Simulation summary

formula & system & functional & remark & result \\
\hline
CH$_3$N(CH$_2$)CH$_2$C(CH$_2$)O adsorbed on the Cu (111) facet & - & r2SCAN+rVV10//rev-vdW-DF2 & the same calculation in rev-vdW-DF2 missed its lab check & formation energy (gas-phase reference states: CH$_4$, H$_2$O, NH$_3$, H$_2$) 6.08 eV \\
fluorine-passivated Si(100)-2×1 surface with one fluorine atom on each dimer atom & etch step (*O)(*Si)(*SiF)SiF + HF(g) → (*O)(*SiF)SiF2 + *SiH (HF breaking the Si-Si back bond; O inserted in one of its back bonds), 1.18 nm² cell & r2SCAN+rVV10 & this method missed its lab check on barriers & activation barrier relative to the adsorbed reactants 1.53 eV; transition-state energy minus the sum of the isolated reactant energies 1.07 eV; energy barrier for the reverse reaction 2.56 eV \\
clean TiN(100) & reaction MoF6 → MoF5* + F* at a full inhibitor layer of aniline (bound by aniline → C6H6N* + ½ H2; 4.5 per nm²), less one molecule per cell,, 1.78 nm² cell & optB88-vdW//r2SCAN+rVV10 & not checked against measurements; from a constrained structure, not a true saddle; the top may be a constrained point on the way into the layer & transition-state level, with the zero of energy at the separated reactants -1.30 eV; transition-state destabilization by the inhibitor (positive if raised), inhibited minus uninhibited surface at their respective best sites 2.66 eV \\
hydroxylated m-ZrO$_2$($\bar{1}$11) surface (4.5 bridging OH/nm²) & reaction [C4H9S]* + HfCl4 → Cl* + [C4H9S]HfCl3 at a full inhibitor layer of butanethiol (bound by BuSH + OH* → C4H9S* + H2O; 3.0 per nm²), 1.33 nm² cell, gas at 10 Pa & transition-state theory on ωB97M-V//r2SCAN+rVV10 & not checked against measurements; no saddle was found; the adsorbed product is only the whole precursor, with a bridging ligand; the products lie above the transition state; with estimated vibrations & log10 of the net rate per site in s⁻¹ at 150 °C, ignoring competing reactions -22.8; log10 of the net rate per site in s⁻¹ at 250 °C, ignoring competing reactions -14.7; log10 of the net rate per site in s⁻¹ at 350 °C, ignoring competing reactions -9.2 \\